formula	symmetry	functional	remark	highest Γ-point phonon frequency [1/cm]
AuAgBr6	R-3, rhombohedral	HSE06 hybrid DFT	without LO-TO splitting	221